compound  case  theory  remark  adsorption energy (negative if bound) [eV]  change in adsorption energy from the clean surface (positive if weaker) [eV]
SiCl4 adsorbate on the Si termination of TiSi2(111) (C54 structure) with an existing chlorine adlayer of 10.3 atoms nm⁻²  1.36 nm² cell  rev-vdW-DF2  this method missed its lab check on clean surfaces; the surface itself rearranges; the layer rearranges into a lower form than its reference; an adsorbed state may be short-lived; the layer has a lower arrangement that the search missed; may include a further rebuilding of the surface  -0.41  -0.03